Computed values

Task: estimate the HSE06 ΔSCF result for an N atom (bonded to 3 Si at 1.67 to 1.73 Å; 4.3 Å from the defect's centre; 3.7 Å into the amorphous Si3N4 from the other interface) at interstitial H (charge -1; 4.6 Å into the amorphous Si3N4 from the interface) in a stack of Si3N4 on (001)-oriented Si (remark: atoms' shifts narrowly missed their lab check; one small model of the interface).
Answer: N 1s XPS peak shift toward higher binding energy from the average position inside the amorphous Si3N4 before the defect is introduced -0.72 eV

Task: estimate the r²SCAN ΔSCF on HSE06 geometries result for an N atom (bonded to 1 Ge at 1.79 Å and 3 Ga at 1.97 to 2.01 Å; bonded to the added Ge; 1.6 Å into the GaN from the interface at the Ga face (0001) of GaN) at a Ga dangling bond (backed by three N) with Ge in place of the Ga (charge +2; 1.2 Å into the GaN from the interface at the Ga face (0001) of GaN) in a stack of SiO2/GaN structure with polar interfaces (remark: atoms' shifts narrowly missed their lab check; one small model of the interface).
Answer: ΔE_B(N 1s) relative to the same atom in the defect-free system 2.06 eV

Q: What does PBEsol ΔSCF on r²SCAN+rVV10 geometries give for an N atom (bonded to 2 H and C, and to Si of the surface) of intact adsorbed aniline on adsorbate-free (100) surface of Si0.5Ge0.5 with p(2×2)-ordered tilted dimers (coverage = 0.82/nm2) (remark: not checked against measurements; one random arrangement of the alloy)?
A: The ΔE_B(N 1s) relative to N bound to 2 H and C in aniline vapor is 0.90 eV.

Task: estimate the PBEsol ΔSCF on HSE06 geometries result for an N atom (bonded to 3 Si at 1.67 to 1.79 Å; 3.3 Å from the defect's centre; 4.1 Å into the amorphous Si3N4 from the interface) at a Si dangling bond (backed by three N) with B in place of the Si (charge 0; 6.6 Å into the amorphous Si3N4 from the interface) in a stack of layer of SiO2 on top of Si3N4 (remark: atoms' shifts narrowly missed their lab check; one small model of the interface).
Answer: N 1s XPS peak shift toward higher binding energy from the average position inside the amorphous Si3N4 before the defect is introduced -0.15 eV, initial-state term of the N 1s XPS chemical shift, measured from the mean peak position within the amorphous Si3N4 layer of the model without the defect -0.23 eV and final-state contribution to the N 1s core-level shift relative to the mean line inside defect-free amorphous Si3N4 0.08 eV

Task: estimate the HSE06 ΔSCF on r²SCAN+rVV10 geometries result for an N atom (in C7H12HfNO; bonded to 2 C and Hf, and to Zr of the surface) of the adsorbed product of the step O-Hf(C5H5)(NMe2)2* + H2O → O-Hf(C5H5)(NMe2)(OH)* + HNMe2 (earlier: HfCp(NMe2)3 binds at O-H and loses NMe2 as HNMe2) on hydroxylated (-111) surface of monoclinic ZrO2 with 4.5 bridging OH groups per nm² (coverage = 0.75/nm2) (remark: not checked against measurements; the product may have lower forms).
Answer: core-level N 1s binding-energy shift relative to N bonded to 2 C and Hf in gaseous HfCp(NMe2)3, a mean over 3 such atoms 0.11 eV

Q: What does PBEsol ΔSCF on r²SCAN+rVV10 geometries give for an N atom (bonded to 2 C and Ta, and to Ga of the surface) of intact adsorbed Ta(NMe2)5 on amorphous InGaZnO4 with 6.9 OH groups/nm² (coverage = 0.86/nm2) (remark: not checked against measurements; one small patch, and a learned potential made the glass; the surface is metastable, as it has a lower form; at best metastable, as a reacted form is lower)?
A: The shift of the N 1s binding energy relative to N bonded to 2 C and Ta in gaseous Ta(NMe2)5, mean over 5 alike atoms is 0.02 eV.

Q: What does r²SCAN ΔSCF on r²SCAN+rVV10 geometries give for an N atom (in C6H17N2Si; bonded to 2 C and Si, and to Si of the surface; N-C 1.49 to 1.50 Å, N-Si 2.14 Å, N-surface Si 1.80 Å) of reacted SiMe2(NMe2)2 (split into C6H17N2Si (on N and Si) and H (on N)) on clean β-Si3N4(0001) surface (coverage = 0.67/nm2) (remark: not checked against measurements; the surface is metastable, as it has a lower form; other products may be lower)?
A: The N 1s core-level shift with respect to N bound to 2 C and Si in gaseous bis(dimethylamino)dimethylsilane is 1.46 eV, the initial-state contribution to ΔE_B(N 1s), referenced to the N site with one Si and 2 C neighbors in Si(CH3)2[N(CH3)2]2(g) is 3.01 eV and the relaxation part of the N 1s BE shift with respect to N bonded to 2 C and one Si in gas-phase BDMADMS is -1.55 eV.

Task: estimate the r²SCAN ΔSCF on HSE06 geometries result for an N atom (bonded to 4 Ga at 1.92 to 1.97 Å; 3.2 Å from the defect's centre; 6.1 Å into the GaN from the interface at the N face (000-1) of GaN) at an N vacancy (charge -1; 6.2 Å into the GaN from the interface at the N face (000-1) of GaN) in a stack of commensurately strained Al0.25Ga0.75N on (0001) GaN (remark: atoms' shifts narrowly missed their lab check; one small model of the interface; the alloy is an ordered stand-in).
Answer: ΔE_B(N 1s) relative to the same atom in the defect-free system -0.60 eV

Task: estimate the RPBE ΔSCF on r²SCAN+rVV10 geometries result for an N atom (bonded to 2 C and Mo, and to Mo of the surface; one of 3 alike) of intact adsorbed Mo(NMe2)4 on Mo(110) (clean surface) (coverage = 0.89/nm2) (remark: not checked against measurements; partly dissociated, with a bond stretched by over 18%).
Answer: core-level N 1s binding-energy shift (relative to N bonded to 2 C and Mo in gaseous Mo(NMe2)4, after adding the adsorbate-free surface's work function) -0.09 eV

Q: What does r²SCAN ΔSCF on r²SCAN+rVV10 geometries give for an N atom (bonded to 2 C and Zr, and to Hf of the surface) of intact adsorbed ZrCp(NMe2)3 on hydroxylated monoclinic HfO2(-111), with 2.3 terminal OH and 2.3 bridging OH per nm² (coverage 0.76 per nm²) (remark: not checked against measurements)?
A: The shift in N 1s binding energy from N bonded to 2 C and Zr in gas-phase ZrCp(NMe2)3 (mean over 3 atoms) is 0.30 eV, the initial-state part of the N 1s shift (relative to N bonded to 2 C and Zr in gaseous ZrCp(NMe2)3, a mean over 3 such atoms) is 1.32 eV and the final-state (screening) part of the N 1s shift (relative to N bonded to 2 C and Zr in gaseous ZrCp(NMe2)3, a mean over 3 such atoms) is -1.02 eV.

Task: estimate the PBEsol ΔSCF on r²SCAN geometries result for B on N's site next to Si on B's site in h-BN (P63/mmc) (at the measured lattice, charge -1, atom: N with 2 B at 1.42 to 1.44 Å and 1 Si at 1.69 Å, 1.7 Å from the defect) (remark: such values missed their lab check).
Answer: N 1s XPS chemical shift relative to the defect-free host -1.16 eV

Q: What does r²SCAN ΔSCF on r²SCAN+rVV10 geometries give for an N atom (bonded to 2 C and Si, and to Ta of the surface; one of 2 alike) of intact adsorbed SiH2(NEt2)2 on distorted cubic TaN(100) without adsorbates (coverage = 0.65/nm2) (remark: not checked against measurements; the thin slab distorts; the surface is metastable, as it has a lower form; the slab is probably too thin, so it may be 0.4 eV off; the hole is probably overscreened in this small cell)?
A: The core-level N 1s binding-energy shift (relative to N bonded to 2 C and Si in gaseous SiH2(NEt2)2, after adding the adsorbate-free surface's work function) is -0.35 eV and the final-state (screening) part of the N 1s shift (relative to N bonded to 2 C and Si in gaseous SiH2(NEt2)2, after adding the adsorbate-free surface's work function) is -2.31 eV.